- GeBiTe3 (P-31m): PBEsol+D3 E_form -0.14 eV/atom
- PbSnSTe (P21/m): DFT-r2SCAN E_form -0.44 eV/atom
- Bi2SbAs5Te6 (Pm): revTPSS (remark: doubtful: it includes the strain energy of another functional's geometry) E_form -0.02 eV/atom
- Y8ON5 (Cmmm): TM (remark: doubtful: it includes the strain energy of another functional's geometry) E_form -1.72 eV/atom
- Al4Pt2Rh (R-3m): DFT-PBEsol E_form -1.04 eV/atom
- Al4Cu4WTa3 (Cm): DFT-PBEsol E_form -0.23 eV/atom
- Ga4Cu2NiSr (R-3m): DFT (LDA) (remark: doubtful: it includes the strain energy of another functional's geometry) E_form -0.30 eV/atom
- Zr2Ni3Sn2 (R3m): DFT-r2SCAN E_form -0.57 eV/atom